DFT results

We ran r2SCAN on an O vacancy with added 2 H near the interface of amorphous Al2O3 on amorphous InGaZn4O7 (1.9 Å into the amorphous Al2O3 from interface 1) (remark: one site in one model; a lower structure may be missing; not checked against measurements) and found that its energy required to remove 2 H as free atoms, with the charge staying at +2 is 4.46 eV.